Simulation summary

the reaction MoO2F2* + B* → MoO2F* + BF* on Mo(110)
functional: harmonic transition-state theory on optB88-vdW//rev-vdW-DF2
remark: the same calculation in rev-vdW-DF2 missed its lab check on barriers; the barrier may be too low, as DFT didn't follow the whole path; a lower minimum lies just before the saddle
log10 of the forward rate constant in s⁻¹ (200 °C, per site at unit coverages): 7.9
log10 of the forward rate constant in s⁻¹ (300 °C, per site at unit coverages): 8.7
log10 of the forward rate constant in s⁻¹ (400 °C, per site at unit coverages): 9.3

HCOOH(ads) → HCOO(ads) + H(ads) on the Rh(111) surface
functional: harmonic transition-state theory on optB88-vdW//rev-vdW-DF2
remark: the same calculation in rev-vdW-DF2 missed its lab check on barriers
log10 of the forward rate constant in s⁻¹ (200 °C): 10.4
log10 of the forward rate constant in s⁻¹ (300 °C): 10.9
log10 of the forward rate constant in s⁻¹ (400 °C): 11.2
log10 of the backward rate constant in s⁻¹ (300 °C, per site at unit coverages): 5.4
log10 of the reaction probability per collision from the gas (300 °C): 0.0

the reaction Hf(CH3)2(Cp)* → Hf(CH3)(Cp)* + CH3* on Si-terminated HfSi(210) (axes b < c < a)
functional: harmonic transition-state theory on rev-vdW-DF2
remark: this method missed its lab check on barriers
log10 of the forward rate constant in s⁻¹ (200 °C): 4.8
log10 of the forward rate constant in s⁻¹ (300 °C): 6.2
log10 of the forward rate constant in s⁻¹ (400 °C): 7.2
log10 of the backward rate constant in s⁻¹ (300 °C, per site at unit coverages): 9.2

reaction Ru(MeCp)* + O* → Ru(cyclo[C(CH2)CHCHCHCH])* + OH* on Ru(0001)
functional: harmonic transition-state theory on r²SCAN+rVV10//rev-vdW-DF2
remark: the same calculation in rev-vdW-DF2 missed its lab check on barriers; no saddle was found on the path
log10 of the forward rate constant in s⁻¹ (200 °C, per site at unit coverages): -4.0
log10 of the forward rate constant in s⁻¹ (300 °C, per site at unit coverages): -1.0
log10 of the forward rate constant in s⁻¹ (400 °C, per site at unit coverages): 1.2
log10 of the backward rate constant in s⁻¹ (300 °C, per site at unit coverages): 4.4

TiBr4(ads) → TiBr3(ads) + Br(ads) on TiSi(210) (Si termination, b < c < a setting)
functional: harmonic transition-state theory on rev-vdW-DF2
remark: this method missed its lab check on barriers
log10 of the forward rate constant in s⁻¹ (200 °C): 11.1
log10 of the forward rate constant in s⁻¹ (300 °C): 11.4
log10 of the forward rate constant in s⁻¹ (400 °C): 11.6
log10 of the backward rate constant in s⁻¹ (300 °C, per site at unit coverages): 8.7
log10 of the reaction probability per collision from the gas (300 °C): 0.0

CH3NC(CH3)NCH(ads) → CH3NC(CH3)NC(ads) + H(ads) on the Ir(111) surface
functional: harmonic transition-state theory on rev-vdW-DF2
remark: this method missed its lab check on barriers
log10 of the forward rate constant in s⁻¹ (200 °C): 5.5
log10 of the forward rate constant in s⁻¹ (300 °C): 6.8
log10 of the forward rate constant in s⁻¹ (400 °C): 7.8
log10 of the backward rate constant in s⁻¹ (300 °C, per site at unit coverages): 4.9

IrH(CO)3* + H* → Ir(CO)3* + H2* on IrAl(110) (Al/Ir termination)
functional: harmonic transition-state theory on rev-vdW-DF2
remark: this method missed its lab check on barriers; only an estimate, as no saddle converged
log10 of the forward rate constant in s⁻¹ (200 °C, per site at unit coverages): -0.7
log10 of the forward rate constant in s⁻¹ (300 °C, per site at unit coverages): 1.7
log10 of the forward rate constant in s⁻¹ (400 °C, per site at unit coverages): 3.3
log10 of the backward rate constant in s⁻¹ (300 °C, per site at unit coverages): 4.7

surface reaction AlH3Cl(ads) + RhCl2(ads) → AlH2Cl(ads) + RhHCl2(ads) on Al/Rh-terminated RhAl(110)
functional: harmonic transition-state theory on optB88-vdW//rev-vdW-DF2
remark: the same calculation in rev-vdW-DF2 missed its lab check on barriers; only an estimate, as no saddle converged; further bonds break past the saddle
log10 of the forward rate constant in s⁻¹ (200 °C, per site at unit coverages): 5.8
log10 of the forward rate constant in s⁻¹ (300 °C, per site at unit coverages): 7.0
log10 of the forward rate constant in s⁻¹ (400 °C, per site at unit coverages): 7.9
log10 of the backward rate constant in s⁻¹ (300 °C, per site at unit coverages): 5.1